Simulation summary

Crystal; Space group; Case; Functional; Result
Al₃Cr; -; (0001) slab, about 9 Å thick, with gallium in place of the outermost aluminum; GGA-PBEsol; "density of electronic states g(E) within roughly 0.2 eV on either side of the Fermi level 0.474 states/eV per atom; spin polarization near the Fermi level -7.57 %; largest on-site spin moment 2.502 Bohr magnetons"
Pt₂IrLa₃; #12; (1 0 0) facet, 20.6 Å thin film; GAM; density of electronic states g(E) within roughly 0.2 eV on either side of the Fermi level 0.701 states/eV per atom
AuPdSrAs₂; #129; -; HSE; density of electronic states g(E) within roughly 0.2 eV on either side of the Fermi level 0.253 states/eV per atom
Y₃As₂Bi; #164; (10-10) facet, 10.7 Å thin film; WC; density of electronic states g(E) within roughly 0.2 eV on either side of the Fermi level 0.290 states/eV per atom